First-principles data

At the rev-vdW-DF2 level, SiH2I adsorbed on the C6H6-precovered, Si-terminated C54-TiSi2(111) surface (1.7 C6H6/nm²) (supercell area of 1.82 nm²) shows a sum of net atomic Bader charges over the adsorbate of -0.41 e, a Δφ on adsorption of 0.29 eV and a highest harmonic wavenumber of the adsorbate of 2056 cm⁻¹.
According to r²SCAN on r²SCAN+rVV10 geometries, a C atom (in C12H10Co2O6; bonded to O and Co; one of 4 alike) of reacted dicobalt hexacarbonyl tert-butylacetylene (rearranged) on bare monoclinic HfO2(-111) (coverage 0.76 per nm²) (remark: other products may be lower; less sure, as electrons probably drifted into a level that the hole pulls down) has a C Bader charge (core-hole state, incl. hole charge) of 0.52 e and a Bader electrons gained by the adsorbate upon core-hole creation (overestimates the charge transfer) of 0.21.
At the transition-state theory on r²SCAN+rVV10 level, the reaction Si-Si + H2S → Si-SH + H-Si of one molecule with one Si-Si bond in silicon (amorphous, hydrogenated, 10 at.% H, cell formula H12Si108) (one typical bond, r = 2.41 Å, CN = 4 for the attacked Si and 4 for the leaving Si, all neighbors Si, leaving-atom angles to the bond 90°/107°/118°) (remark: not checked against measurements; a learned potential made the glass; no tunnelling or back reaction) shows a log10(A/s⁻¹) at 25 °C (ZPE term included in A) of 14.2, a log₁₀ of the elementary-step rate constant in s⁻¹ once the molecule has reached the bond, at 400 °C of 4.3, a log10(A/s⁻¹) at 400 °C (ZPE term included in A) of 13.4, a log₁₀ of the elementary-step rate constant in s⁻¹ once the molecule has reached the bond, at 900 °C of 7.9 and a log10(A/s⁻¹) at 900 °C (ZPE term included in A) of 13.2.
At the DD-r²SCAN level, a pair made of substitutional Nb on the Zr site and substitutional Sc on the Zr site (NbZr–ScZr) in monoclinic zirconia in P2_1/c (lowest-energy structure taken separately for each charge) (remark: the supercell may bias an open shell's anisotropy; not checked against measurements) shows a lowest principal elastic dipole moment at charge -1 and EF = Ev (positive sign: defect expands the lattice) of -5.6 eV, an intermediate principal value of the elastic dipole tensor (positive = expansive) for charge state -1, Fermi level at the VBM of -3.1 eV and a largest principal value of the elastic dipole tensor in charge state -1 with the Fermi level at the VBM (positive for lattice expansion) of 0.9 eV.
According to HSE, Ga on Al's site next to a vacancy of Al in wurtzite AlN in P63mc (charge 0, spin 3/2, about Cs symmetry, nucleus: Al with 4 N at 1.86 to 1.89 Å, 1.86 Å from the atom with the most spin, mean of 2 alike, the higher in isotropic coupling's size of 2 such) has an e²qQ/h of ²⁷Al of -2.70 MHz, an electric field gradient asymmetry parameter of 0.64, a net unpaired spin inside the atomic Voronoi polyhedron of -0.001 electrons, a s-projected spin magnetization within the atom's PAW sphere of -0.003 electrons, a l = 1 component of the spin population in the atom's PAW sphere of -0.004 electrons and a Nd↑ − Nd↓ in the atom's PAW sphere of 0.004 electrons.
At the BEEF-vdW on rev-vdW-DF2 geometries level, an ordered monolayer of the carboxylic acid C13H26O2 (R-COOH → RCOO* + H*, R = dodecyl, H* on a surface anion) on uncovered (110) surface of TiO2 with the rutile structure (molecular coverage 2.61 nm⁻², 1 per periodic cell) (remark: this kind of calculation missed its lab check; sensitive to the slab's thickness; such changes were mostly too negative) shows a work function shift ΔΦ on coating (vacuum-level step, excluding band bending) of -1.38 eV.
According to finite-field PBEsol, those unreacted O-H bonds that were held in place (3 per cell) around the step O-ZrCl3* + H2O → O-ZrCl2(OH)* + HCl (earlier: ZrCl4 binds at O-H and loses Cl as HCl) on amorphous InGaZnO4 surface with 6.9 OH groups per nm² (1.2 nm² surface cell) (remark: not checked against measurements; one small patch, and a learned potential made the glass; other bonds also changed, which the equation doesn't show; the product may have lower forms; each bond is taken as a local mode) has a summed IR stretch intensity (after the step, E ⊥ surface) of 149 km/mol.
According to HISS + transition-state theory with r²SCAN prefactors, H interstitial in 4:1:1 (In:Ga:Sn) amorphous In-Ga-Sn oxide (simulation cell of 155 atoms, sample ID 4) (remark: a learned potential made the glass; the activation energy is too high, to judge by measurements on In-Ga-Zn oxides) has a base-10 logarithm of the defect diffusivity in cm²/s at 100 °C in the +1 charge state of -23.6, a base-10 logarithm of the defect diffusivity in cm²/s at 200 °C in the +1 charge state of -18.9, a base-10 logarithm of the defect diffusivity in cm²/s at 300 °C in the +1 charge state of -15.7 and a base-10 logarithm of the defect diffusivity in cm²/s at 400 °C in the +1 charge state of -13.5.